Calculated properties

Formula, Case, Method, Remark, Result
substrate-free film of 10 cation planes cut parallel to (110) from a halite-type GaN crystal (Fm-3m), "2×2 in-plane cell, uptake of 3 H2O per face per 50 Å²", r2SCAN+rVV10, not checked against measurements; the film's outer layers changed phase, mean bond length of N bound to 4 cations (at the surface) 1.93 Å; mean Bader charge of N bound to 4 cations (at the surface) -1.61 e; mean bond length of NH bound to 2 cations (at the surface) 1.87 Å; mean Bader charge of NH bound to 2 cations (at the surface) -1.10 e; mean bond length of NH bound to 3 cations (at the surface) 1.93 Å; mean Bader charge of NH bound to 3 cations (at the surface) -1.07 e
a free-standing (0001) film of 6 cation layers cut from wurtzite (P63mc) ZnO, "2×2 cell, with 4 × (NH2⁻ added on the positive face and H⁺ added on the negative face) per 36 Å² cell", r2SCAN+rVV10, not checked against measurements, mean bond length of N bound to 4 cations (at the polarization's positive face) 1.90 Å; mean Bader charge of N bound to 4 cations (at the polarization's positive face) -1.48 e; mean bond length of NH3 bound to 1 cation (at the polarization's positive face) 2.11 Å; mean Bader charge of NH3 bound to 1 cation (at the polarization's positive face) 0.06 e; mean bond length of O bound to 4 cations (at the polarization's positive face) 1.97 Å; mean Bader charge of O bound to 4 cations (at the polarization's positive face) -1.27 e